First-principles data

## orthorhombic TaWN2 (Pmm2)
DFT-PBE results
length of lattice vector a: 2.893 Å
length of lattice vector b: 2.919 Å
lattice constant c: 5.041 Å
density ρ: 15.32 g/cc
⟨d_NN⟩: 2.217 Å
minimum first-shell distance around Ta: 2.221 Å

## hexagonal HfMoS4 (P-6m2), -0.5% biaxial strain in the (0001) plane
PBE+D3(BJ) results
length of lattice vector a: 3.308 Å
lattice constant c: 12.04 Å
density ρ: 5.861 g/cc
⟨d_NN⟩: 2.470 Å
minimum first-shell distance around S: 2.436 Å
largest S–ligand distance in the first coordination shell: 2.503 Å

## tetragonal CsLiSnN2 (P-4m2), +0.5% biaxial strain in the (001) plane
DFT-PBEsol results
length of lattice vector a: 3.763 Å
lattice constant c: 6.754 Å
density ρ: 4.976 g/cc
⟨d_NN⟩: 2.303 Å
minimum first-shell distance around Cs: 3.062 Å
largest Cs–ligand distance in the first coordination shell: 3.763 Å

## trigonal Mo3CrS4Se4 (P3m1), -0.8% uniaxial strain along [11-20]
rVV10 results
length of lattice vector a: 3.257 Å
lattice constant c: 25.44 Å
density ρ: 5.599 g/cc
⟨d_NN⟩: 2.461 Å
minimum first-shell distance around Mo: 2.432 Å
largest Mo–ligand distance in the first coordination shell: 2.561 Å